1. CdHgSeTe [#156]: PBE bulk modulus 38 GPa
2. hafnium vanadium oxide HfVO4 [#119]: PBE formation energy -2.9 eV per atom
3. barium hafnium titanium oxide Ba3HfTi2O9 [#25], +0.8% equibiaxial strain in (001): r²SCAN longest distance from Hf to its first shell of neighbours 2.124 Å, strain normal to the (001) plane -0.649 %
4. platinum telluride PtTe2, isolated sheet: revPBE electron affinity 3.8 eV
5. MgNi3Mn4O12 [Im-3]: PBE+U volume 10 Å³ per atom
6. β-NiZn [#221]: PBEsol (remark: without LO-TO splitting) highest zone-center phonon 254 cm⁻¹
7. fcc Pd: GFN1-xTB (tight binding) elastic constant C11 148.7 GPa, elastic constant C12 150.2 GPa, elastic constant C44 17.32 GPa; vs expt.: C11 227 GPa (cubic, single crystal, 298 K, adiabatic), C12 176 GPa (cubic, single crystal, 298 K, adiabatic), C44 71.37 GPa (single crystal, 293 K, ultrasonic)
8. lanthanum silver chromium oxide La4AgCrO8 [#65]: PBE+U largest spin moment on one atom 2.890 μB